DFT results

DFT-PBEsol gives the point defect N_C (site 3 of 5) in SnSi4C5 (space group P3m1) (1 in 20) (remark: doubtful) a substitution energy of -0.57 eV.
DFT-PBE gives the point defect Co_Pd in Pt5PdSi3 (space group C2) (1 in 4) a substitution energy of 0.47 eV.
DFT-PBEsol predicts that the point defect P_O in CuO (space group P4_2/mmc) (1 in 16) has a substitution energy of 2.09 eV.
DFT-PBE gives the point defect Bi_Sn in SnGe4Si (space group P1) (1 in 6) (remark: doubtful: it includes the strain energy of another functional's geometry) a substitution energy of 0.67 eV.
DFT-r2SCAN predicts that the point defect Hg_Al (next to 6 Al and 8 Ru) in Ru2Al3 (space group I4/mmm) (1 in 15) (remark: doubtful) has a substitution energy of 3.22 eV.
DFT (LDA) gives the point defect Ag_Au in CaAu2Cd (space group Fm-3m) (1 in 16) (remark: doubtful: it includes the strain energy of another functional's geometry) a substitution energy of 0.60 eV.
SCAN predicts that Pb substituting for Al in α-CaAlF5 (space group C2/c) (1 in 4) (remark: doubtful: it includes the strain energy of another functional's geometry) has a substitution energy of 8.08 eV.
DFT-r2SCAN predicts that the point defect Al_Sn (next to 4 Ge) in SnGeSi (space group P3m1) (1 in 8) (remark: doubtful) has a substitution energy of -0.22 eV.
SevenNet-0 (machine-learned potential) predicts that the point defect In_As in Sr2CuAsO6 (space group Fm-3m) (1 in 4) has a substitution energy of 2.38 eV.
PET-MAD-S 1.6 (machine-learned potential) gives the point defect P_C (next to 6 Hf) in Hf3NbC4 (space group R-3m) (1 in 16) a substitution energy of 0.63 eV.
SevenNet-0 (machine-learned potential) gives Ga substituting for Sn (next to 6 S) in Sn4S7Se (space group R3m) (1 in 8) a substitution energy of 0.05 eV.
WC predicts that the point defect Cu_Ni in Li4NiHg2Sn (space group R3m) (1 in 4) (remark: doubtful: it includes the strain energy of another functional's geometry) has a substitution energy of -0.29 eV.
DFT-PBE gives the point defect Zr_Ca in CaMg2 (space group P6_3/mmc) (1 in 12) (remark: doubtful: it includes the strain energy of another functional's geometry) a substitution energy of 1.30 eV.
DFT-PBEsol predicts that the point defect C_N (site 8 of 8) in Si5GeN8 (space group Cc) (1 in 16) has a substitution energy of 3.90 eV.
PET-OMat-S (machine-learned potential) gives Y substituting for Zr in ZrWC (space group P3m1) (1 in 9) a substitution energy of 1.37 eV.
DFT-PBEsol gives the point defect Pb_Sb in rhombohedral Sb (1 in 32) a substitution energy of 0.15 eV.
DFT-PBE gives Ga substituting for Ge (site 4 of 4) in GeSi2 (space group Cm) (1 in 12) a substitution energy of 0.46 eV.
PET-OMat-S (machine-learned potential) gives Cd substituting for Al in LaYAl2O6 (space group R32) (1 in 8) a substitution energy of 7.17 eV.
PBE+D3(BJ) gives Ge substituting for Al (site 4 of 4) in Al4Se3S (space group P3m1) (1 in 16) a substitution energy of 1.54 eV.
DFT-PBEsol predicts that the point defect Ge_Ga in cubic GaN (1 in 16) (remark: doubtful) has a substitution energy of 1.95 eV.
DFT-PBEsol gives the point defect Co_Ti in NaTiO2 (space group R3m) (1 in 7) a substitution energy of 3.46 eV.
DFT (LDA) gives the point defect Cl_S (next to 3 In) in InGa3Se2S2 (space group P3m1) (1 in 8) (remark: doubtful: it includes the strain energy of another functional's geometry) a substitution energy of 0.55 eV.
RPBE predicts that Y substituting for Zr (site 2 of 2) in HfZr3O8 (space group Pmm2) (1 in 6) (remark: doubtful: it includes the strain energy of another functional's geometry) has a substitution energy of 1.95 eV.
MACE-MPA-0 (machine-learned potential) predicts that the point defect P_S in TiPtS2Se2 (space group P-3m1) (1 in 8) (remark: doubtful: it includes the strain energy of another functional's geometry) has a substitution energy of 1.43 eV.